DFT results

Y7ZrNb8O32 (P1) | r2SCANh | calculated bandgap energy 1.10 eV
Y2Pd5Cu5 (Pmmm) | DFT (r2SCAN) | density ρ 8.86 g/cm³ | E_compound − E_competing phases 38 meV/atom | cohesion energy 4.52 eV per atom | total density of states (TDOS) at E_F 0.27 per eV per atom
CsPt (P63/mmc), (30-31) surface plane | DFT (r2SCAN) (remark: perhaps lowered by a distortion) | γ_surf 0.34 J/m²
Ca2FeRuB2 (P-4m2), (001) surface plane | r2SCAN+rVV10 | vacuum work function 3.13 eV
beta-tin(II) fluoride (P212121) | r2SCAN+rVV10 | bulk elastic modulus 20 GPa; vs expt.: SnF2 (monoclinic, C2/c): bulk modulus = 17.19 GPa (single crystal, 293 K, adiabatic, Hill average of single-crystal constants, ultrasonic pulse)
PbMg15Ta8N24 (P1) | r2SCANh | calculated band gap including spin-orbit coupling 2.61 eV | density ρ 6.06 g/cm³ | E_compound − E_competing phases 103 meV/atom
HoCrB4 (Pbam) | hybrid DFT (HSE06) (remark: 4f moments left out) | largest atomic magnetic moment 2.11 μB | magnetic polarization J 0.00 T
ErIr3B2 (P6/mmm) | DFT (r2SCAN) | density ρ 16.01 g/cm³ | E_compound − E_competing phases 5 meV/atom | total density of states (TDOS) at E_F 0.30 per eV per atom; vs expt.: ErIr3B2 (C2/m): density = 16.16 g/cm³ (calculated from unit cell, X-ray diffraction)